Mn₂Pt₉In (P4/mmm) by DFT (r2SCAN) => resistivity times mean free path along worst axis 12.8 ×10⁻¹⁶ Ω m², spin polarisation of current 18 %
K2Se2 (P-62m) by r²SCAN+rVV10 => bulk modulus 19 GPa
GaCr₃N₂ (Cmcm) by DFT (r2SCAN) => resistivity times mean free path along worst axis 76.3 ×10⁻¹⁶ Ω m²
perovskite CeFeO₃ by r²SCAN+U => field gradient Vzz (Fe) -0.52 ×10²¹ V/m², field gradient's asymmetry (Fe) 0.88